Calculated properties

crystal & case & method & result \\
\hline
gaseous SnCl(NMe2)2 & name: chlorobis(dimethylamido)tin & ωB97X-D3(BJ) & Sn partial atomic charge (Hirshfeld) 0.43 e; Cl partial atomic charge (Hirshfeld) -0.25 e; lowest net charge (Hirshfeld) on an individual dimethylamide ligand -0.11 e; maximum Hirshfeld charge among the dimethylamido ligands -0.07 e; Hirshfeld ρ$_{s}$(Sn) 0.42; Hirshfeld ρ$_{s}$(Cl) 0.07 \\
gaseous SnCl2I⁻ & singlet, anion of: dichloroiodotin & ωB97X-D3(BJ) & Sn partial atomic charge (Hirshfeld) 0.14 e; q$_{Hirshfeld}$ per Cl atom -0.38 e; I partial atomic charge (Hirshfeld) -0.38 e \\
gaseous SnO(OH)⁺ & singlet, rearranged, cation of: hydroxooxotin & ωB97X-D3(BJ) & Sn partial atomic charge (Hirshfeld) 1.03 e \\
gaseous SnH3(NH2) & name: amidotrihydridotin & ωB97X-D3(BJ) & Sn partial atomic charge (Hirshfeld) 0.45 e; lowest net charge from Hirshfeld population analysis on any single-atom H ligand of the central Sn -0.10 e; max. Hirshfeld charge per terminal H on central Sn -0.09 e; Hirshfeld charge of the amido ligand -0.18 e \\
gaseous SnF2Br2⁻ & doublet, anion of: dibromodifluorotin & ωB97X-D3(BJ) & Sn partial atomic charge (Hirshfeld) 0.40 e; q$_{Hirshfeld}$ per F atom -0.35 e; q$_{Hirshfeld}$ per Br atom -0.35 e; Hirshfeld ρ$_{s}$(Sn) 0.41; integrated spin density on each F atom (Hirshfeld partitioning) 0.04; integrated spin density on each Br atom (Hirshfeld partitioning) 0.26 \\
gaseous SnMe2(SiH3)⁺ & singlet, cation of: dimethyl(silyl)tin & ωB97X-D3(BJ) & Sn partial atomic charge (Hirshfeld) 0.72 e; sum of Hirshfeld atomic charges within each CH3 ligand 0.03 e; Hirshfeld charge of the silyl group 0.21 e \\
gaseous Sn(tBu)(NMe2)2 & name: (tert-butyl)bis(dimethylamido)tin & ωB97X-D3(BJ) & Sn partial atomic charge (Hirshfeld) 0.39 e; total Hirshfeld charge of the C(CH₃)₃ moiety -0.05 e; lowest net charge (Hirshfeld) on an individual dimethylamide ligand -0.18 e; maximum Hirshfeld charge among the dimethylamido ligands -0.16 e; Hirshfeld ρ$_{s}$(Sn) 0.51; Hirshfeld spin population on the tert-butyl ligand 0.21 \\
gaseous SnI3⁺ & singlet, cation of: tin triiodide & ωB97X-D3(BJ) & Sn partial atomic charge (Hirshfeld) 0.52 e; q$_{Hirshfeld}$ per I atom 0.16 e \\
gaseous SnCl3(OtBu) & name: (tert-butoxo)trichlorotin & ωB97X-D3(BJ) & Sn partial atomic charge (Hirshfeld) 0.61 e; q$_{Hirshfeld}$ per Cl atom -0.16 e; Hirshfeld (stockholder) charge of the t-butoxy moiety -0.13 e \\
gaseous SnCl2Br⁺ & singlet, cation of: bromodichlorotin & ωB97X-D3(BJ) & Sn partial atomic charge (Hirshfeld) 0.82 e; q$_{Hirshfeld}$ per Cl atom 0.03 e; Br partial atomic charge (Hirshfeld) 0.13 e \\
gaseous SnCl3(OSiMe3)⁻ & doublet, anion of: trichloro(trimethylsiloxo)tin & ωB97X-D3(BJ) & Sn partial atomic charge (Hirshfeld) 0.43 e; least positive Hirshfeld charge at a single Cl center -0.36 e; maximum Hirshfeld atomic charge q$_{max}$(Cl) -0.30 e; Hirshfeld charge on the trimethylsiloxo ligand -0.44 e; Hirshfeld ρ$_{s}$(Sn) 0.45; minimum Hirshfeld spin population on any Cl atom 0.09 \\
gaseous SnFCl2⁻ & singlet, anion of: dichlorofluorotin & ωB97X-D3(BJ) & Sn partial atomic charge (Hirshfeld) 0.19 e; F partial atomic charge (Hirshfeld) -0.39 e; q$_{Hirshfeld}$ per Cl atom -0.40 e \\